Calculated properties

formula & space group & case & theory & static dielectric constant used in AMSET & polar phonon effective energy ħω_eff [meV] \\
\hline
Tl2HfTe3 & P2_1/m & temperature: 600, bands: hse06, carriers: holes, doping: 19 & phonons at Γ and the response to a field (r²SCAN+rVV10) & 28.1 & 14 \\
BiInTe & Pnma & - & phonons at Γ and the response to a field (r²SCAN+rVV10) & 18.3 & 17 \\